DFT results

crystal	case	theory	remark	result
AlHCl2* → AlCl2* + H* on the Al-terminated D0₂₃ ZrAl3(110) surface	-	harmonic transition-state theory on RPBE//rev-vdW-DF2	-	log10 k_f(200 °C) in s⁻¹ 11.0; log10 k_f(300 °C) in s⁻¹ 11.5; log10 k_f(400 °C) in s⁻¹ 11.8; log10 of the reverse rate coefficient in s⁻¹ per surface site at 300 °C, for unit coverages of the reacting species 11.7; reactive sticking coefficient at 300 °C (log10) 0.0
reaction Al(CH3CH(CH2)CH3)2(iPr-amd)* → Al(CH3CH(CH2)CH3)2* + iPr-amd* on Al-terminated Ni2Al3(10-11)	iPr-amd: N,N'-diisopropylacetamidinate	harmonic transition-state theory on r²SCAN+rVV10//rev-vdW-DF2	the same calculation in rev-vdW-DF2 missed its lab check on barriers; the barrier may be far too high, as the path may not begin at the reactant's lowest pose	log10 k_f(200 °C) in s⁻¹ 5.7; log10 k_f(300 °C) in s⁻¹ 7.2; log10 k_f(400 °C) in s⁻¹ 8.2; log10 of the reverse rate coefficient in s⁻¹ per surface site at 300 °C, for unit coverages of the reacting species -2.3; reactive sticking coefficient at 300 °C (log10) -0.2
reaction CoCp(CO)2* → Co(cyclo[CCHCHCHCH])(CO)2* + H* on Co/Si-terminated CoSi(100) precovered with 15.4 H per nm²	1.56 nm² cell	harmonic transition-state theory on r²SCAN+rVV10//rev-vdW-DF2	the same calculation in rev-vdW-DF2 missed its lab check on clean surfaces' barriers; the barrier may be too high, as the path starts above the reactants' lowest state; the slab's lower magnetic state isn't used; may be too fast, as any rise to the separated fragments isn't counted	log10 k_f(200 °C) in s⁻¹ 7.4; log10 k_f(300 °C) in s⁻¹ 8.3; log10 k_f(400 °C) in s⁻¹ 8.9; log10 of the reactive sticking coefficient at 300 °C, neglecting site blocking by the layer 0.0
the reaction CH3C(CH2)N* → CH2C(CH2)N* + H* on Al/Cu-terminated η2-CuAl(001) (axes b < c < a)	-	harmonic transition-state theory on r²SCAN+rVV10//rev-vdW-DF2	the same calculation in rev-vdW-DF2 missed its lab check on barriers; the barrier may be too low, as DFT didn't follow the whole path	log10 k_f(200 °C) in s⁻¹ 1.1; log10 k_f(300 °C) in s⁻¹ 3.1; log10 k_f(400 °C) in s⁻¹ 4.5; log10 of the reverse rate coefficient in s⁻¹ per surface site at 300 °C, for unit coverages of the reacting species 4.1
reaction Ir(EtCp)(cod)* + O* → Ir(EtCp)* + cyclo[CH(O)CH2CH2CHCHCH2CH2CH]* on Ir(211) precovered with 7.7 O per nm²	1.82 nm² cell, cod: 1,5-cyclooctadiene	harmonic transition-state theory on rev-vdW-DF2	this method missed its lab check on clean surfaces' barriers; the path may rise further; only an estimate, as no saddle converged; may be too fast, as any rise to the separated fragments isn't counted; further bonds break past the saddle	log10 of the forward rate constant in s⁻¹ at 200 °C, per site at unit coverages -17.3; log10 of the forward rate constant in s⁻¹ at 300 °C, per site at unit coverages -11.7; log10 of the forward rate constant in s⁻¹ at 400 °C, per site at unit coverages -7.7
the reaction HCOOH* → COOH* + H* on Rh(111) precovered with 2.5 Me-amd per nm²	1.57 nm² cell, Me-amd: N,N'-dimethylacetamidinate	harmonic transition-state theory on rev-vdW-DF2	this method missed its lab check on clean surfaces' barriers; the barrier may be too high, as the path starts above the reactants' lowest state	log10 k_f(200 °C) in s⁻¹ 7.5; log10 k_f(300 °C) in s⁻¹ 8.2; log10 k_f(400 °C) in s⁻¹ 8.6; log10 of the reverse rate coefficient in s⁻¹ per surface site at 300 °C, for unit coverages of the reacting species 3.1
surface reaction CH3OH* → CH3* + OH* on Ru(0001) precovered with 1.9 (Cp)/nm²	1.59 nm² cell	harmonic transition-state theory on optB88-vdW//rev-vdW-DF2	the same calculation in rev-vdW-DF2 missed its lab check on clean surfaces' barriers	log10 k_f(200 °C) in s⁻¹ -2.2; log10 k_f(300 °C) in s⁻¹ 0.6; log10 k_f(400 °C) in s⁻¹ 2.5; log10 of the reverse rate coefficient in s⁻¹ per surface site at 300 °C, for unit coverages of the reacting species -7.0; log10 of the reactive sticking coefficient at 300 °C, neglecting site blocking by the layer -10.6
the reaction AlHI* → AlI* + H* on Al-terminated NiAl(100)	-	harmonic transition-state theory on optB88-vdW//rev-vdW-DF2	the same calculation in rev-vdW-DF2 missed its lab check on barriers	log10 k_f(200 °C) in s⁻¹ 9.7; log10 k_f(300 °C) in s⁻¹ 10.4; log10 k_f(400 °C) in s⁻¹ 10.8; log10 of the reverse rate coefficient in s⁻¹ per surface site at 300 °C, for unit coverages of the reacting species 7.1